{"formula": "gaseous CrCp(NH2)", "case": "name: amido(cyclopentadienyl)chromium", "xc": "ωB97X-D3(BJ)", "shortest center-to-ligand Cr-C distance [Å]": 2.295, "longest Cr(center)–C(ligand) distance [Å]": 2.332, "chromium–nitrogen distance [Å]": 1.879, "cyclopentadienyl–chromium–nitrogen angle [deg]": 180}
{"formula": "gaseous Cr(CO)5(NH3)⁺", "case": "doublet, cation of: amminepentacarbonylchromium", "xc": "ωB97X-D3(BJ)", "shortest center-to-ligand Cr-C distance [Å]": 1.976, "longest Cr(center)–C(ligand) distance [Å]": 1.982, "chromium–nitrogen distance [Å]": 2.172, "θ_min(C–Cr–C) [deg]": 85, "widest angle at chromium between two Cr–C bonds [deg]": 180, "smallest angle subtended at chromium by its carbon and nitrogen neighbours [deg]": 89}